DFT results

- C₂H₄N₄O₃S (space group P2₁/c): r²SCAN+rVV10 average QTAIM atomic volume of C 8.0 Å³, average QTAIM atomic volume of H 3.0 Å³, average QTAIM atomic volume of O 15.5 Å³, average QTAIM atomic volume of N 11.8 Å³, average QTAIM atomic volume of S 21.0 Å³
- CsTl2MoCl8 (space group P2/m): r²SCAN+U+rVV10 average QTAIM atomic volume of Cs 36.0 Å³, average QTAIM atomic volume of Tl 25.6 Å³, average QTAIM atomic volume of Mo 13.3 Å³, average QTAIM atomic volume of Cl 29.8 Å³
- GaFe₂ (space group Pnma): r2SCAN meta-GGA average QTAIM atomic volume of Fe 12.0 Å³, average QTAIM atomic volume of Ga 13.4 Å³
- RhBa₄O₆ (space group I4/mmm): r2SCAN meta-GGA average QTAIM atomic volume of Ba 23.9 Å³, average QTAIM atomic volume of Rh 10.6 Å³, average QTAIM atomic volume of O 14.4 Å³
- Co4AlS8 (space group F-43m): r2SCAN meta-GGA average QTAIM atomic volume of Co 9.2 Å³, average QTAIM atomic volume of Al 5.5 Å³, average QTAIM atomic volume of S 21.8 Å³
- GaAu₄Ag₅ (space group P1̄): r2SCAN meta-GGA average QTAIM atomic volume of Ag 16.1 Å³, average QTAIM atomic volume of Au 19.5 Å³, average QTAIM atomic volume of Ga 13.9 Å³
- Ag3Sc3AlSe8 (space group R-3m): r2SCAN meta-GGA average QTAIM atomic volume of Ag 19.1 Å³, average QTAIM atomic volume of Sc 10.8 Å³, average QTAIM atomic volume of Al 5.7 Å³, average QTAIM atomic volume of Se 30.4 Å³
- Hg₂MgRb₃F₉ (space group P3̄m1): r2SCAN meta-GGA average QTAIM atomic volume of Rb 24.9 Å³, average QTAIM atomic volume of Mg 4.5 Å³, average QTAIM atomic volume of Hg 17.2 Å³, average QTAIM atomic volume of F 15.0 Å³
- NdPd2Si (space group Pnma): r2SCAN meta-GGA average QTAIM atomic volume of Nd 18.7 Å³, average QTAIM atomic volume of Pd 19.9 Å³, average QTAIM atomic volume of Si 15.4 Å³
- VSnSe₂ (space group P6₃/mmc): r2SCAN meta-GGA average QTAIM atomic volume of Sn 29.4 Å³, average QTAIM atomic volume of V 10.2 Å³, average QTAIM atomic volume of Se 25.4 Å³
- Cu₅Ni₅Y₂ (space group Pmmm): r2SCAN meta-GGA average QTAIM atomic volume of Y 14.6 Å³, average QTAIM atomic volume of Ni 13.4 Å³, average QTAIM atomic volume of Cu 13.8 Å³
- Al₂ZnAg₆ (space group C2/c): r2SCAN meta-GGA average QTAIM atomic volume of Ag 18.8 Å³, average QTAIM atomic volume of Zn 13.5 Å³, average QTAIM atomic volume of Al 10.9 Å³
- Mg₃YCa₂ (space group P4/mmm): r2SCAN meta-GGA average QTAIM atomic volume of Ca 18.2 Å³, average QTAIM atomic volume of Y 25.5 Å³, average QTAIM atomic volume of Mg 39.5 Å³
- YLa₄Se₅ (space group I4/m): r²SCAN+rVV10 average QTAIM atomic volume of La 23.4 Å³, average QTAIM atomic volume of Y 16.7 Å³, average QTAIM atomic volume of Se 32.4 Å³
- Cr₅CsSe₈ (space group C2/m): r2SCAN meta-GGA average QTAIM atomic volume of Cs 34.5 Å³, average QTAIM atomic volume of Cr 10.8 Å³, average QTAIM atomic volume of Se 28.2 Å³
- Bi₄Zr₅ (space group I4/m): r²SCAN+rVV10 average QTAIM atomic volume of Zr 18.7 Å³, average QTAIM atomic volume of Bi 37.3 Å³
- BiPd (space group P2₁/c): r2SCAN meta-GGA average QTAIM atomic volume of Pd 18.9 Å³, average QTAIM atomic volume of Bi 24.0 Å³
- RbSrSbCl6 (space group P312): r²SCAN+rVV10 average QTAIM atomic volume of Rb 29.1 Å³, average QTAIM atomic volume of Sr 19.0 Å³, average QTAIM atomic volume of Sb 18.6 Å³, average QTAIM atomic volume of Cl 37.2 Å³
- PuRb₃Br₇ (space group Cm): r²SCAN+U average QTAIM atomic volume of Rb 30.5 Å³, average QTAIM atomic volume of Pu 19.2 Å³, average QTAIM atomic volume of Br 42.7 Å³
- InZrSc₂B (space group P4/mmm): r2SCAN meta-GGA average QTAIM atomic volume of Sc 12.2 Å³, average QTAIM atomic volume of Zr 17.5 Å³, average QTAIM atomic volume of In 39.3 Å³, average QTAIM atomic volume of B 19.9 Å³
- InZn₃Ag₁₂ (space group P4/mmm): r2SCAN meta-GGA average QTAIM atomic volume of Ag 17.6 Å³, average QTAIM atomic volume of Zn 13.9 Å³, average QTAIM atomic volume of In 18.1 Å³
- InZn₁₀Ca (space group Pmmm): r2SCAN meta-GGA average QTAIM atomic volume of Ca 14.0 Å³, average QTAIM atomic volume of Zn 16.6 Å³, average QTAIM atomic volume of In 24.0 Å³
- antiperovskite Sr3SbN (space group Pm-3m): r²SCAN+rVV10 average QTAIM atomic volume of Sr 20.2 Å³, average QTAIM atomic volume of Sb 56.4 Å³, average QTAIM atomic volume of N 20.6 Å³
- Bi₂Pd₄Ba₃ (space group C2/m): r²SCAN+rVV10 average QTAIM atomic volume of Ba 27.9 Å³, average QTAIM atomic volume of Pd 24.6 Å³, average QTAIM atomic volume of Bi 33.7 Å³
- Pt₂RhBa₈ (space group C2/m): r²SCAN+rVV10 average QTAIM atomic volume of Ba 48.1 Å³, average QTAIM atomic volume of Rh 40.4 Å³, average QTAIM atomic volume of Pt 43.3 Å³
- Y₄LiSe₅ (space group I4/m): r2SCAN meta-GGA average QTAIM atomic volume of Li 4.0 Å³, average QTAIM atomic volume of Y 15.9 Å³, average QTAIM atomic volume of Se 33.3 Å³
- CrMg₂SbO₆ (space group P2₁/m): r²SCAN+U average QTAIM atomic volume of Mg 4.9 Å³, average QTAIM atomic volume of Cr 7.7 Å³, average QTAIM atomic volume of Sb 8.7 Å³, average QTAIM atomic volume of O 12.6 Å³
- C₂₃H₂₉O₄P (space group P1): r²SCAN+rVV10 average QTAIM atomic volume of C 10.3 Å³, average QTAIM atomic volume of H 7.0 Å³, average QTAIM atomic volume of P 4.2 Å³, average QTAIM atomic volume of O 16.3 Å³
- Mg14NiVO16 (space group Pmmm): r²SCAN+U average QTAIM atomic volume of Mg 4.5 Å³, average QTAIM atomic volume of Ni 8.6 Å³, average QTAIM atomic volume of V 9.3 Å³, average QTAIM atomic volume of O 13.7 Å³
- MnIr3 (space group Pmmm): r2SCAN meta-GGA average QTAIM atomic volume of Mn 9.5 Å³, average QTAIM atomic volume of Ir 15.5 Å³
- C₈H₇CuIN₃ (space group P1̄): r²SCAN+rVV10 average QTAIM atomic volume of Cu 14.9 Å³, average QTAIM atomic volume of C 9.7 Å³, average QTAIM atomic volume of N 13.3 Å³, average QTAIM atomic volume of H 6.0 Å³, average QTAIM atomic volume of I 47.8 Å³
- PtIrNi₂ (space group P4/mmm): r2SCAN meta-GGA average QTAIM atomic volume of Ni 9.7 Å³, average QTAIM atomic volume of Ir 15.6 Å³, average QTAIM atomic volume of Pt 16.2 Å³